PBE predicts that KLaCrO4 (Cmmm) (Amm2 order with 67% unlike pairs) has a net magnetic moment μ of 0.29 μB per atom. TPSS gives Ta2CrN3 (P-6) a net magnetic moment μ of 0.19 μB per atom. PBE predicts that TaVO₄ (Cmmm, #65) (same cell size and shape as TaNbO₄) has a net magnetic moment μ of 0.31 μB per atom. PBE gives W₇Fe₆B₈ (P2/m, #10) a net magnetic moment μ of 0.00 μB per atom. PBEsol gives CdMn₂O₃ (C2/m, #12) (in the ferromagnetic phase) a net magnetic moment μ of 1.66 μB per atom. PBE predicts that KGdMo₂O₆ (P4/mmm, #123) has a net magnetic moment μ of 0.68 μB per atom. HSE03 predicts that BaFe₂PbO₆ (P4/mmm, #123) (under biaxial strain of -2.4% in the (001) plane) has a net magnetic moment μ of 0.80 μB per atom. PBE gives Ba₂FeNbO₆ (Amm2, #38) a net magnetic moment μ of 0.42 μB per atom.